Computed values

Crystal  Space group  Theory  Result
Ag3LaP2S8  C2/c, No. 15  r²SCAN  V/N 23.2 Å³/atom
PuBr3Cl  Imma, No. 74  r2SCAN+rVV10  average Pu Bader charge 2.09 e; average Br Bader charge -0.49 e; average Cl Bader charge -0.62 e
C15H9Br3N2O4S  P-1, No. 2  r2SCAN+rVV10 shifted to the HSE06 gap  photon energy at which the direct absorption coefficient reaches 1 μm⁻¹ 3.42 eV; calculated E_onset − Eg 0.01 eV; photon energy at which the direct absorption coefficient reaches 10 μm⁻¹ 3.46 eV; optical absorption coefficient for vertical transitions at a wavelength of 589 nm 0.00 per μm; theoretical maximum power conversion efficiency of a 0.5 μm thick solar cell from direct absorption 1.6 %
La2Ca2Sb2N  I4/mmm, No. 139  r2SCAN+rVV10  L* (CIELAB colour) 65; a* value -3; CIELAB b* (+ yellow, − blue) -2; CIELAB chroma C* 4